Simulation summary

According to PBEsol on r²SCAN geometries, interstitial Si in TaN (P-6m2) (remark: not checked against measurements; it pushes an atom of N off its site) has a heat of solution of Si from bulk silicon of 8.68 eV. At the HSE06-D3(BJ)//r²SCAN+rVV10 level, the reaction Zr* + 4 F* + 2 Al(CH3)3(g) → Zr vacancy + ZrF2(CH3)2(g) + 2 AlF(CH3)2(g) at a top Zr atom (originally bonded to 6 F) on β-ZrF4(100) (1.54 nm² cell) (remark: r2SCAN+rVV10 missed its lab check on which materials etch) shows an overall reaction energy, normalized per atom removed of 3.64 eV.